Calculated properties

crystal & space group & case & functional & density of states within about 0.4 eV of the Fermi energy [states/eV per atom] \\
\hline
HfZrCN & No. 187 & 2/2 SL & GGA-PBE & 0.242 \\